We ran DFT-r2SCAN on CdPb2S5Sn2 (R-3m, rhombohedral) (remark: doubtful) and found that its mean electron effective mass is 0.30 m_e.
We ran DFT-PBEsol on half-Heusler AsIrTi (under an applied pressure of 2 GPa) and found that its lowest optical phonon at the zone centre (negative if imaginary) is 209.5 cm⁻¹.